Crystal  System  Functional  Remark  Result
gas-phase oxidative addition NbHCp2 + H2O → NbH2Cp2(OH)  -  transition-state theory with Eckart tunneling on PBE0-D3(BJ)//ωB97X-D3(BJ)  the same calculation in ωB97M-V missed its lab check on rates; needs a change of spin, so may be far slower; may be far slower at low pressure  log10 of the rate constant in cm³ molecule⁻¹ s⁻¹ (100 °C, singlet path, high-pressure limit) -18.1; log10 of the rate constant in cm³ molecule⁻¹ s⁻¹ (200 °C, singlet path, high-pressure limit) -17.3; log10 of the rate constant in cm³ molecule⁻¹ s⁻¹ (300 °C, singlet path, high-pressure limit) -16.8; log10 of the rate constant in cm³ molecule⁻¹ s⁻¹ (400 °C, singlet path, high-pressure limit) -16.3
the gas-phase protolysis InCl3 + PH3 → In(PH2)Cl2 + HCl  -  transition-state theory with Eckart tunneling on PW6B95-D3(BJ)//ωB97X-D3(BJ)  the same calculation in ωB97M-V missed its lab check on rates  log10 of the rate constant in cm³ molecule⁻¹ s⁻¹ (100 °C, high-pressure limit) -21.1; log10 of the rate constant in cm³ molecule⁻¹ s⁻¹ (200 °C, high-pressure limit) -19.4; log10 of the rate constant in cm³ molecule⁻¹ s⁻¹ (300 °C, high-pressure limit) -18.3; log10 of the rate constant in cm³ molecule⁻¹ s⁻¹ (400 °C, high-pressure limit) -17.4
gas-phase silylation Ti(CH3)2Cp2 + SiH4 → Ti(SiH3)(CH3)2Cp + CpH  -  transition-state theory with Eckart tunneling on PBE0-D3(BJ)//ωB97X-D3(BJ)  not checked against measurements; part of the path wasn't followed, so the barrier may be higher  log10 of the rate constant in cm³ molecule⁻¹ s⁻¹ (100 °C, high-pressure limit) -42.2; log10 of the rate constant in cm³ molecule⁻¹ s⁻¹ (200 °C, high-pressure limit) -36.4; log10 of the rate constant in cm³ molecule⁻¹ s⁻¹ (300 °C, high-pressure limit) -32.6; log10 of the rate constant in cm³ molecule⁻¹ s⁻¹ (400 °C, high-pressure limit) -29.9
gas-phase oxidative addition Ir(EtCp)(CO) + CH4 → IrH(EtCp)(CH3)(CO)  -  transition-state theory with Eckart tunneling on r2SCAN-D4//ωB97X-D3(BJ)  the same calculation in ωB97M-V missed its lab check on rates; needs a change of spin, so may be far slower; may be far slower at low pressure; a path in another spin may be far faster; strong spin-orbit coupling is left out  log10 of the rate constant in cm³ molecule⁻¹ s⁻¹ (100 °C, triplet path, high-pressure limit) -30.5; log10 of the rate constant in cm³ molecule⁻¹ s⁻¹ (200 °C, triplet path, high-pressure limit) -26.7; log10 of the rate constant in cm³ molecule⁻¹ s⁻¹ (300 °C, triplet path, high-pressure limit) -24.2; log10 of the rate constant in cm³ molecule⁻¹ s⁻¹ (400 °C, triplet path, high-pressure limit) -22.3
the gas-phase ligand exchange SiBr4 + GeH4 → SiHBr3 + GeH3Br  -  transition-state theory with Eckart tunneling on PBE0-D3(BJ)//ωB97X-D3(BJ)  not checked against measurements  log10 of the rate constant in cm³ molecule⁻¹ s⁻¹ (100 °C, high-pressure limit) -37.5; log10 of the rate constant in cm³ molecule⁻¹ s⁻¹ (200 °C, high-pressure limit) -32.4; log10 of the rate constant in cm³ molecule⁻¹ s⁻¹ (300 °C, high-pressure limit) -29.0; log10 of the rate constant in cm³ molecule⁻¹ s⁻¹ (400 °C, high-pressure limit) -26.5
gas-phase reaction MoH2Cp2 + SiCl(OSiH3)3 → MoH2CpCl + Si(OSiH3)3(cyclo[CHCHCHCHCH])  second reactant: a molecular model of a chloride; surface modeled: silica  transition-state theory with Eckart tunneling on r2SCAN-D4//ωB97X-D3(BJ)  not checked against measurements  log10 of the rate constant in cm³ molecule⁻¹ s⁻¹ (100 °C, high-pressure limit) -43.3; log10 of the rate constant in cm³ molecule⁻¹ s⁻¹ (200 °C, high-pressure limit) -37.8; log10 of the rate constant in cm³ molecule⁻¹ s⁻¹ (300 °C, high-pressure limit) -34.2; log10 of the rate constant in cm³ molecule⁻¹ s⁻¹ (400 °C, high-pressure limit) -31.6
homogeneous gas-phase protolytic reaction between WCl4I and HI producing WCl3I2 and HCl  -  transition-state theory with Eckart tunneling on ωB97M-V//ωB97X-D3(BJ)  this method missed its lab check on rates; strong spin-orbit coupling is left out  log10 of the rate constant in cm³ molecule⁻¹ s⁻¹ (100 °C, high-pressure limit) -17.7; log10 of the rate constant in cm³ molecule⁻¹ s⁻¹ (200 °C, high-pressure limit) -16.9; log10 of the rate constant in cm³ molecule⁻¹ s⁻¹ (300 °C, high-pressure limit) -16.3; log10 of the rate constant in cm³ molecule⁻¹ s⁻¹ (400 °C, high-pressure limit) -15.8
bimolecular oxidative-addition reaction between Mo(C6H6)(CO)2(g) and H2O(g) producing MoH(C6H6)(OH)(CO)2(g)  -  transition-state theory with Eckart tunneling on ωB97M-V//ωB97X-D3(BJ)  this method missed its lab check on rates; may be far slower at low pressure  log10 of the rate constant in cm³ molecule⁻¹ s⁻¹ (100 °C, high-pressure limit) -19.2; log10 of the rate constant in cm³ molecule⁻¹ s⁻¹ (200 °C, high-pressure limit) -18.0; log10 of the rate constant in cm³ molecule⁻¹ s⁻¹ (300 °C, high-pressure limit) -17.1; log10 of the rate constant in cm³ molecule⁻¹ s⁻¹ (400 °C, high-pressure limit) -16.4
the gas-phase silylation Ir(hfac)(CO)2 + SiH4 → Ir(SiH3)(CO)2 + Hhfac  Hhfac: hexafluoroacetylacetone (enol), hfac: hexafluoroacetylacetonate  transition-state theory with Eckart tunneling on PBE0-D3(BJ)//ωB97X-D3(BJ)  not checked against measurements  log10 of the rate constant in cm³ molecule⁻¹ s⁻¹ (100 °C, high-pressure limit) -23.6; log10 of the rate constant in cm³ molecule⁻¹ s⁻¹ (200 °C, high-pressure limit) -20.3; log10 of the rate constant in cm³ molecule⁻¹ s⁻¹ (300 °C, high-pressure limit) -18.8; log10 of the rate constant in cm³ molecule⁻¹ s⁻¹ (400 °C, high-pressure limit) -17.9